DFT-HSE06 run on HfNb2B4 (Immm, orthorhombic) finished: density of electronic states g(E) within roughly 0.4 eV on either side of the Fermi level = 0.143 states/eV per atom
DFT (LDA) run on CaBi2O6(11-20) slab (P-31m, trigonal), 5.5 Å slab finished: valence band maximum below the vacuum level = 7.45 eV
DFT-PBEsol run on ZrFeGa5 (P4/mmm), neutral Ga vacancy (12-fold site), 28-atom cell finished: density of electronic states g(E) within roughly 0.4 eV on either side of the Fermi level = 0.431 states/eV per atom
r2SCAN+SOC run on Hf4Ru5Sn(101) slab (P4/mmm, tetragonal), 9.5 Å slab finished: density of electronic states g(E) within roughly 0.2 eV on either side of the Fermi level = 0.414 states/eV per atom